Computed values

crystal; case; functional; remark; result
single-silanol-terminated (101) surface of α-cristobalite SiO2 with a hydroxyl density of 4.9 nm⁻²; "etch step (*O)2SiCl2 + Cl2(g) → (*O)SiCl3 + *OCl (Cl2 breaking the Si-O back bond; once the site has reacted with 1 HCl), 1.63 nm² cell"; transition-state theory on HSE06-D3(BJ)//r²SCAN+rVV10 with a CCSD(T) cluster correction; "r2SCAN+rVV10 missed its lab check on barriers; a lower path may exist"; "log10 of the elementary-step rate per free surface site in s⁻¹ from the gas at p = 1 Torr and T = 25 °C -51.2; log10 of the elementary-step rate per free surface site in s⁻¹ from the gas at p = 1 Torr and T = 250 °C -28.5; log10 of the elementary-step rate per free surface site in s⁻¹ from the gas at p = 1 Torr and T = 600 °C -16.3; log10(k/s⁻¹) for barrier crossing from the adsorbed state at 25 °C -46.5; log10(k/s⁻¹) for barrier crossing from the adsorbed state at 250 °C -21.6; log10(k/s⁻¹) for barrier crossing from the adsorbed state at 600 °C -8.4"
Si(100)-(2×1), with one Cl on each dimer atom; etch step ClF3(g) → ClF (near the surface, with no covalent bond to it) + F (held as an anion, near the surface but with no covalent bond to it) + F (on the site's own Si), with the surface's Si-Si parted (the first reaction of ClF3 near the Si-Si dimer bond of (*Si)2(*SiCl)SiCl), 1.18 nm² cell; transition-state theory on HSE06-D3(BJ)//r²SCAN+rVV10; "r2SCAN+rVV10 missed its lab check on barriers; a spin crossing wasn't calculated; another bond may react more easily; the path was followed in a higher electronic state"; "log10 of the elementary-step rate per free surface site in s⁻¹ from the gas at p = 1 Torr and T = 25 °C -4.9; log10 of the elementary-step rate per free surface site in s⁻¹ from the gas at p = 1 Torr and T = 250 °C -2.1; log10 of the elementary-step rate per free surface site in s⁻¹ from the gas at p = 1 Torr and T = 600 °C -0.5"